Calculated properties

Ca2Zn3CdSe4Te2 in P1 was studied in r2SCAN+D3(BJ), where its harmonic mean of the directional hole effective masses equals 0.361 mₑ.